Relaxed structures from a DFT study of these cases:
- a Si dangling bond (backed by two C and one N) with added Cl near the interface of nitrided SiO2 on 4H-SiC(11-20)
- a Si dangling bond (backed by two C and one N) near the interface of nitrided SiO2 on 4H-SiC(11-20)

They can include metastable forms and reference structures, such as a clean host or a free molecule. Learned potentials proposed many of the starting structures, and made any amorphous part.

A periodic cell (C68ClH3N12O60Si107), relaxed in HSE06:
251
Lattice="10.6618 0 0 0 10.0772 0 0.2082 1.0451 27.3764" pbc="T T T"
Si 2.627 0.169 0.617
C 2.72 2.141 0.579
Si 0.975 2.907 0.731
Si 9.944 5.405 0.704
Si 6.205 7.818 0.725
C 6.278 9.686 0.738
Si 7.987 0.383 0.751
Si 6.264 2.847 0.813
Si 4.594 5.284 0.805
Si 0.939 7.849 0.799
N 7.842 2.13 0.943
N 6.213 4.599 0.925
N 0.876 4.655 0.893
N 4.636 7.033 0.927
N 10.022 7.146 0.943
N 1.002 9.609 0.88
C 8.934 4.666 2.14
C 3.611 9.662 2.147
Si 0.074 0.24 2.197
Si 5.365 0.264 2.227
C 0.048 2.133 2.176
Si 3.584 2.749 2.226
Si 8.909 2.774 2.195
C 3.582 4.645 2.243
Si 1.823 5.287 2.237
Si 7.166 5.285 2.219
C 1.884 7.162 2.243
C 7.211 7.172 2.169
Si 3.655 7.755 2.225
Si 8.984 7.804 2.208
C 8.96 9.705 2.177
C 5.342 2.146 2.272
Si 2.715 0.22 3.727
C 2.692 2.12 3.746
Si 9.822 5.284 3.742
Si 6.302 7.8 3.746
C 6.285 9.692 3.747
Si 8.067 0.252 3.751
C 8.063 2.154 3.769
Si 0.92 2.757 3.757
Si 6.271 2.769 3.782
C 0.936 4.65 3.772
C 6.286 4.663 3.777
Si 4.498 5.278 3.78
C 4.522 7.178 3.781
C 9.834 7.185 3.771
Si 0.96 7.797 3.773
C 0.936 9.689 3.762
Si 0.058 0.242 5.3
Si 5.393 0.241 5.286
C 0.047 2.136 5.298
C 5.38 2.136 5.303
Si 3.601 2.753 5.29
Si 8.937 2.764 5.305
C 3.605 4.643 5.304
C 8.94 4.653 5.287
Si 1.829 5.277 5.303
Si 7.166 5.286 5.304
C 1.845 7.173 5.302
C 7.178 7.179 5.288
Si 3.623 7.8 5.303
Si 8.951 7.802 5.301
C 3.614 9.688 5.276
C 8.944 9.691 5.291
C 2.715 2.135 6.83
C 8.046 2.139 6.839
Si 0.94 2.759 6.832
Si 6.27 2.763 6.834
C 0.942 4.648 6.835
C 6.275 4.652 6.836
Si 4.498 5.279 6.836
Si 9.832 5.283 6.827
C 4.507 7.175 6.836
C 9.839 7.176 6.831
Si 0.952 7.799 6.832
Si 6.282 7.801 6.821
C 0.947 9.688 6.838
C 6.277 9.689 6.822
Si 2.721 10.319 6.823
Si 8.053 10.322 6.828
C 5.379 2.138 8.36
C 10.712 2.134 8.366
Si 3.604 2.76 8.37
Si 8.936 2.759 8.374
C 3.607 4.649 8.367
C 8.94 4.648 8.362
Si 1.832 5.28 8.366
Si 7.166 5.284 8.366
C 1.843 7.174 8.359
C 7.175 7.176 8.35
Si 3.617 7.8 8.368
Si 8.949 7.799 8.361
C 3.611 9.69 8.363
C 8.945 9.688 8.364
Si 5.387 10.322 8.354
Si 10.72 10.318 8.378
C 2.711 2.135 9.913
C 8.041 2.136 9.91
Si 0.932 2.754 9.905
Si 6.266 2.764 9.891
C 0.939 4.644 9.897
C 6.274 4.653 9.898
Si 4.501 5.282 9.897
Si 9.826 5.276 9.9
C 4.514 7.179 9.902
C 9.844 7.171 9.888
Si 0.958 7.796 9.891
Si 6.289 7.802 9.883
C 0.949 9.685 9.924
C 6.28 9.689 9.88
Si 2.724 10.317 9.908
Si 8.056 10.32 9.9
C 5.381 2.148 11.417
C 10.702 2.128 11.436
C 8.924 4.641 11.44
C 3.62 4.657 11.429
Si 1.835 5.268 11.425
Si 7.153 5.287 11.434
C 1.855 7.175 11.408
C 7.183 7.183 11.408
Si 3.634 7.799 11.442
Si 8.969 7.8 11.419
C 3.614 9.696 11.45
C 8.943 9.692 11.437
Si 5.4 10.324 11.408
Si 8.919 2.746 11.459
Si 3.592 2.765 11.452
Si 10.719 10.309 11.474
Si 9.845 5.284 12.947
C 9.895 7.17 12.945
C 6.297 9.692 12.943
C 2.664 2.144 13.028
C 8.018 2.126 13.031
Si 0.889 2.72 13
Si 6.25 2.771 12.969
C 0.93 4.624 12.965
C 6.266 4.661 13.009
Si 4.481 5.289 12.986
C 4.559 7.171 13
Si 1 7.789 12.961
Si 6.324 7.797 12.962
Si 2.707 10.337 12.994
Si 8.074 10.299 13.002
C 0.953 9.678 13.071
N 5.22 2.142 14.238
N 2.021 7.105 14.22
N 10.572 2.004 14.308
N 3.488 4.625 14.295
N 7.33 7.138 14.255
N 9.014 9.577 14.334
Si 1.881 5.373 14.394
Si 8.94 7.816 14.418
Si 5.347 10.458 14.356
Si 8.993 2.768 14.522
Si 3.642 2.874 14.454
C 8.999 4.67 14.529
Si 7.245 5.382 14.453
Si 3.594 7.821 14.458
C 3.652 9.686 14.466
Si 10.599 10.331 14.555
H 3.146 10.04 15.373
O 6.344 10.126 15.57
O 0.914 5.164 15.708
O 9.642 7.111 15.727
H 8.417 2.277 15.791
O 6.475 4.943 15.804
Si 9.977 5.504 15.896
O 4.192 7.314 15.877
O 3.149 2.521 15.98
O 0.442 9.912 16.074
O 4.16 4.673 17.101
Si 6.382 10.014 17.15
Si 5.737 5.046 17.217
Si 3.336 3.32 17.395
O 9.529 5.06 17.385
Si 4.624 7.588 17.404
O 5.126 9.109 17.594
O 7.76 9.341 17.581
Si 0.528 9.99 17.708
O 6.393 1.406 17.765
O 5.817 6.558 17.764
O 0.385 1.461 18.113
O 1.903 3.582 18.058
O 6.4 3.992 18.238
O 1.949 9.458 18.27
O 3.386 7.333 18.407
O 4.213 2.506 18.493
O 10.068 9.167 18.551
Si 5.819 2.561 18.705
Si 0.944 2.678 18.995
Si 9.862 5.04 18.964
Si 8.517 9.29 18.998
O 0.404 6.084 19.273
Si 2.738 8.499 19.315
O 10.329 3.564 19.423
O 7.879 8.027 19.773
O 8.612 5.501 19.893
O 8.257 10.591 19.935
O 3.975 9.237 20.039
O 6.289 2.316 20.212
O 1.809 2.169 20.254
O 1.772 7.915 20.474
Si 0.631 6.81 20.704
Si 8.417 6.874 20.752
Si 7.197 1.201 20.955
O 9.879 7.425 21.213
Si 4.573 9.732 21.449
O 6.149 10.131 21.444
Si 2.379 1.823 21.708
O 3.739 0.982 21.773
O 0.991 5.714 21.837
O 7.451 6.635 22.014
O 8.045 1.972 22.101
O 1.193 0.985 22.444
O 4.307 8.56 22.527
O 2.781 3.147 22.554
O 9.695 4.091 22.677
O 7.009 4.232 22.916
Si 8.316 3.275 23.034
Si 0.205 5.144 23.134
Si 6.84 5.804 23.279
O 5.298 6.29 23.553
Si 4.916 7.862 23.845
O 10.224 6.318 24.016
Si 1.058 10.868 24.043
Si 2.436 3.399 24.113
O 1.341 4.559 24.098
O 6.365 8.497 24.08
O 1.877 9.579 24.533
O 10.177 10.815 24.453
O 8.515 2.775 24.566
O 7.708 5.987 24.644
O 1.805 2.048 24.723
O 7.558 10.503 24.907
O 8.885 8.265 24.985
O 3.663 3.77 25.082
Si 9.107 6.671 25.105
O 3.973 8.218 25.126
Si 8.865 1.323 25.175
Si 7.431 8.93 25.177
Si 2.825 9.173 25.773
Cl 10.726 3.565 26.475
Si 4.053 4.003 26.627
O 9.497 6.231 26.608
O 6.944 8.443 26.633
O 3.371 10.486 26.629
O 9.053 1.207 26.77
O 1.875 8.376 26.814
O 5.594 3.471 26.864
O 4.12 5.624 26.872
H 5.955 11.079 27.221
